First-principles data

| formula | space group | case | theory | remark | result |
|---|---|---|---|---|---|
| Be1 C1 N2 | I4̄m2 | -1% uniaxial strain along [001] | PET-OMat-S (machine-learned potential) | without LO-TO splitting | maximum zone-center phonon frequency (no LO-TO splitting) 2148 cm^-1 |
| Hf1 Pt3 Sn3 Zr2 | Amm2 | - | HSE | - | DOS within ~0.2 eV of E_F 0.382 states/eV per atom |
| Ga1 Na1 O4 Sn1 | I4̄ | - | DD-PBE0 | - | calculated smallest valence-to-conduction band gap at the same k-point 5.347 eV |
| Ag2 Br2 Cl2 Hg1 | C2 | +1.12% shear strain between [001] and [010] | r²SCAN | - | lowest zone-center optical phonon frequency (negative if imaginary) 14.75 cm^-1; ε_∞ (isotropic average) 3.891; direction-averaged n(0) 1.972 |
| Al2 Ga2 Lu1 Ti2 | Imm2 | - | LDA | doubtful: it includes the strain energy of another functional's geometry | E_f -0.50 eV per atom |
| PtSiS3 | C2/m | - | rVV10 | - | B_0 32 GPa |
| SnGe5P6 | Cm | at 3 GPa | r²SCAN | - | DOS within ~0.4 eV of E_F 0.073 states/eV per atom |
| Ge3 O8 Si1 | Cmmm | - | rev-vdW-DF2 | - | calculated VBM–CBM gap 2.39 eV |